DFT results

[RPBE//r2SCAN+rVV10] α-AlF3(01-12) at its fivefold site, reaction Al(HCOO)2* + F* → Al vacancy + AlF(HCOO)2(g) at a top Al atom (originally bonded to 5 F), 1.92 nm² cell (remark: not checked against measurements; a state may be metastable): desorption energy of the etch product = 2.94 eV
[ωB97M-V//r2SCAN+rVV10] fluorinated monoclinic HfO2(-111), with 18.3 F per nm², reaction Hf(CH3)* + 3 F* → Hf vacancy + HfF3(CH3)(g) at a top Hf atom (originally bonded to already come out onto the surface, 6.3 Å from its site, and has 6 F), in a rebuilt form of the surface, 1.31 nm² cell (remark: not checked against measurements; the surface has many rebuilt forms, and lower ones may exist; the surface is metastable, as it has a lower form): desorption energy of the etch product = 2.84 eV
[RPBE//r2SCAN+rVV10] am-Al2O3 with 7.2 F per nm² of surface, reaction AlH3* → Al vacancy + AlH3(g) at a top Al atom (originally bonded to 2 O and 2 F), surface unit cell of 1.11 nm² (remark: not checked against measurements; a state may be metastable; one patch of a glass that a learned potential made; the surface is metastable, as it has a lower form): desorption energy of the etch product = 1.15 eV